Calculations on ordered LiTa0.5Nb0.5O3 (C2) (+0.5% uniaxial strain along [010]) with WC yield a strain-induced change in total energy of 0.146 meV atom⁻¹ and a uniaxial stress (tension positive) of 0.802 GPa. Calculations on ordered HgS0.5Se0.5 (P3m1) (+3% biaxial strain in the (0001) plane) with PBE yield a strain-induced change in total energy of 12.07 meV atom⁻¹ and an average of the two in-plane principal stresses (tension taken as positive) of 2.126 GPa. Calculations on ordered Hf0.75Zr0.25O2 (Amm2) (-0.8% uniaxial strain along [010]) with PBE (remark: doubtful: it includes the strain energy of another functional's geometry) yield a strain-induced change in total energy of 2.416 meV atom⁻¹. With r2SCAN, we obtain for Sc5Y2N7 (R-3m) (-2.25% biaxial strain in the (0001) plane) a strain-induced change in total energy of 19.18 meV atom⁻¹ and an average of the two in-plane principal stresses (tension taken as positive) of -11.10 GPa. Calculations on V2CN (P4/mmm) (-2.4% biaxial strain in the (110) plane, other dimensions held) with PET-OMat-S (machine-learned potential) yield a strain-induced change in total energy of 26.24 meV atom⁻¹ and an average of the two in-plane principal stresses (tension taken as positive) of -21.05 GPa. Calculations on magnesium germanium nitride (P3m1) (+4.5% shear strain between [1-100] and [0001]) with PBEsol yield a strain-induced change in total energy of 4.168 meV atom⁻¹ and a shearing stress (τ) of 2.480 GPa. With PBE, we obtain for hafnium germanate (Cmmm) (+3.6% shear strain between [001] and [100]) a strain-induced change in total energy of 6.835 meV atom⁻¹ and a shearing stress (τ) of 5.310 GPa. With r2SCAN+D3(BJ), we obtain for SnHfS4 (P-3m1) (-1.6% uniaxial strain along [11-20]) a strain-induced change in total energy of 2.654 meV atom⁻¹ and a uniaxial stress (tension positive) of -2.312 GPa.